At the DFT (r2SCAN) level, Re on Pt's site at the coherent twin boundary on (111) in Pt (platinum) in Fm-3m (remark: this method missed its lab check; the reference site may not be converged) shows a change in the fault energy per 1% of sites (estimated for a dilute random solution) of -2.6 mJ/m². At the DFT (r2SCAN) level, Rh on Hf's site at the I2 stacking fault on (0001) in Hf in P63/mmc (remark: this method missed its lab check; a lower structure may be missing) shows a change in the fault energy per 1% of sites (estimated for a dilute random solution) of -10.5 mJ/m².